First-principles data

PET-OMat-S (machine-learned potential) predicts that Cl6KRe (space group R-3) (remark: doubtful: it relaxed to a cell whose proportions differ from the given one's by over 8%) has a bulk modulus of 6 GPa.

PBEsol predicts that FH2Na3 (space group P-3m1) has a bulk modulus of 31 GPa.

PET-MAD-S 1.6 (machine-learned potential) predicts that TiV5W2 (space group I4/mmm) has a bulk modulus of 159 GPa.

HSE06 predicts that AgAlSn (space group F-43m) has a bulk modulus of 68 GPa.